Computed values

formula  case  method  remark  result
Ru(hfac)(CO)2* → Ru(CO)2* + hfac* on the Ru(0001) surface  hfac: hexafluoroacetylacetonate  rev-vdW-DF2  this method missed its lab check; the saddle has no imaginary mode on a rigid slab; the barrier may be too low, as DFT didn't follow the whole path  E_TS − E_IS, with the adsorbed reactant as initial state 0.63 eV
CH3CHCH2* dissociation to CH3CHCH* + H* at the (110) surface of molybdenum  -  rev-vdW-DF2  this method missed its lab check  E_TS − E_IS, with the adsorbed reactant as initial state 0.40 eV; transition-state energy relative to the gas-phase reactant -1.33 eV